{"formula": "bixbyite Y2O3", "case": "oxygen–hafnium complex (O_i–Hf_Y), charge 0, spin 1/2, on the Y site with 6 O at a mean 2.28 Å, about C1 symmetry, nucleus: O with 1 Hf at 2.11 Å, 1 O at 2.16 Å and 3 Y at 2.29 to 2.52 Å, part of the defect and with the most spin", "xc": "r²SCAN on HSE06 geometries", "remark": "this charge is never the stable one; in a test radical the isotropic part was over 25% off the all-electron value", "¹⁷O Fermi contact term [MHz]": -85.2, "anisotropic ¹⁷O hyperfine coupling constant b (A∥ = a + 2b) [MHz]": -90.0}
{"formula": "monoclinic Ga2O3", "case": "oxygen–germanium complex (O_i–Ge_Ga), charge 0, spin 1/2, on the Ga site with 4 O at a mean 1.84 Å, about C1 symmetry, nucleus: O with 1 Ge at 1.80 Å and 2 Ga at 1.92 to 1.94 Å, 2.47 Å from the atom with the most spin", "xc": "PBEsol on HSE06 geometries", "remark": "this charge is never the stable one", "¹⁷O Fermi contact term [MHz]": -9.87, "anisotropic ¹⁷O hyperfine coupling constant b (A∥ = a + 2b) [MHz]": -5.68, "¹⁷O CQ [MHz]": 6.33, "Voronoi atomic spin population ρ [electrons]": 0.031}
{"formula": "monoclinic HfO2", "sg": "P21/c", "case": "substitutional palladium impurity at the hafnium site, charge +1, spin 1/2, about C1 symmetry, nucleus: O with 3 Hf at 2.04 to 2.18 Å, 2.72 Å from the atom with the most spin", "xc": "HSE", "¹⁷O Fermi contact term [MHz]": -10.0, "anisotropic ¹⁷O hyperfine coupling constant b (A∥ = a + 2b) [MHz]": -9.05, "¹⁷O CQ [MHz]": 1.42, "asymmetry parameter of the electric-field-gradient (EFG) tensor": 0.87, "Voronoi atomic spin population ρ [electrons]": 0.051, "s-projected spin magnetization within the atom's PAW sphere [electrons]": 0.002}
{"formula": "monoclinic ZrO2", "sg": "P21/c", "case": "tantalum–hafnium complex (Ta_Zr–Hf_Zr), charge 0, spin 1/2, about C1 symmetry, nucleus: O with 1 Ta at 2.04 Å and 2 Zr at 2.05 to 2.18 Å, 2.04 Å from the atom with the most spin", "xc": "HSE", "¹⁷O Fermi contact term [MHz]": 3.29, "anisotropic ¹⁷O hyperfine coupling constant b (A∥ = a + 2b) [MHz]": -2.49, "¹⁷O CQ [MHz]": -1.38, "asymmetry parameter of the electric-field-gradient (EFG) tensor": 0.71, "Voronoi atomic spin population ρ [electrons]": 0.028}
{"formula": "HfZrO4", "sg": "Pc", "case": "Ta on Hf's site next to interstitial O, polar orthorhombic phase, Hf and Zr in alternate (001) planes, charge -2, spin 1/2, about C1 symmetry, nucleus: O with 1 Ta at 2.12 Å, 2 Zr at 2.17 to 2.21 Å and 1 Hf at 2.27 Å, 2.12 Å from the atom with the most spin", "xc": "r²SCAN on HSE06 geometries", "remark": "in a test radical the isotropic part was over 25% off the all-electron value", "¹⁷O Fermi contact term [MHz]": -2.92, "anisotropic ¹⁷O hyperfine coupling constant b (A∥ = a + 2b) [MHz]": -3.16}
{"formula": "zircon (ZrSiO4)", "case": "hydrogen–fluorine complex (H_i–F_O), charge -1, spin 1/2, about C1 symmetry, nucleus: O with 1 Si at 1.65 Å and 2 Zr at 2.17 to 2.25 Å, 4.49 Å from the atom with the most spin", "xc": "r²SCAN on HSE06 geometries", "remark": "in a test radical the isotropic part was over 25% off the all-electron value", "¹⁷O Fermi contact term [MHz]": -7.30, "anisotropic ¹⁷O hyperfine coupling constant b (A∥ = a + 2b) [MHz]": -0.28}
{"formula": "anatase TiO2", "case": "substitutional cobalt impurity at the titanium site, charge -2, spin 3/2, about C2 symmetry, nucleus: O with 2 Ti at 1.86 to 1.87 Å and 1 Co at 2.13 Å, 2.13 Å from the atom with the most spin, mean of 2 alike", "xc": "HSE", "¹⁷O Fermi contact term [MHz]": -11.2, "anisotropic ¹⁷O hyperfine coupling constant b (A∥ = a + 2b) [MHz]": -2.52, "¹⁷O CQ [MHz]": 1.35, "asymmetry parameter of the electric-field-gradient (EFG) tensor": 0.45, "Voronoi atomic spin population ρ [electrons]": 0.043, "s-projected spin magnetization within the atom's PAW sphere [electrons]": 0.004}
{"formula": "4H-SiC", "sg": "P63mc", "case": "Be on Si's site next to interstitial O, 4H polytype, charge -1, spin 1/2, on the quasi-cubic site of Si, about Cs symmetry, nucleus: O with 1 C at 1.36 Å, 1 Si at 1.67 Å and 1 Be at 1.78 Å, part of the defect, 1.36 Å from the atom with the most spin", "xc": "HSE", "¹⁷O Fermi contact term [MHz]": -13.6, "anisotropic ¹⁷O hyperfine coupling constant b (A∥ = a + 2b) [MHz]": -16.6, "¹⁷O CQ [MHz]": 8.37, "asymmetry parameter of the electric-field-gradient (EFG) tensor": 0.64, "Voronoi atomic spin population ρ [electrons]": 0.084, "s-projected spin magnetization within the atom's PAW sphere [electrons]": 0.002}